crystal & symmetry & functional & remark & magnetic moment [μB per atom] & measured \\
\hline
rubidium manganese selenide (Rb$_2$MnSe$_3$) & Cmcm, orthorhombic & r2SCAN & the magnetic order is undecided & 0.50 & - \\
rutile CrO2 & P42/mnm & r2SCAN & - & 0.67 & saturation moment per atom = 0.667 μB (0 K) \\
calcium manganese oxide (Ca$_4$MnO$_5$) & C2/m, monoclinic & HSE06 & - & 0.00 & - \\
intermetallic Zr$_4$ZnGa$_3$ & Pmm2, orthorhombic & r2SCAN & - & 0.00 & - \\
rock-salt ZrN & Fm-3m & r2SCAN & - & 0.00 & - \\
chalcopyrite-type CuN$_2$P & - & r2SCANh & - & 0.00 & - \\
bismuth gallium sulfide (BiGaS$_3$) & P2$_1$/m, monoclinic & r2SCAN+rVV10 & - & 0.00 & - \\
intermetallic HfMn & Fd-3m, cubic & r2SCAN & - & 0.01 & - \\
Cu$_3$PSSe$_3$ & Cm, monoclinic & HSE06 & - & 0.00 & - \\
orthorhombic LaO$_3$Y & Pnma, orthorhombic & HSE06 & - & 0.00 & - \\
Ge$_2$LaO$_7$Sc & C2, monoclinic & HSE06 & - & 0.00 & - \\
LiCdVF6 & P-31c & HSE06 & the magnetic order is undecided & 0.22 & - \\